First-principles data

| formula | space group | method | average distance d_avg from Sn to the 4 nearest atoms [Å] |
|---|---|---|---|
| Ge3Sn3N8 | Pm | GGA-PBEsol | 2.022 |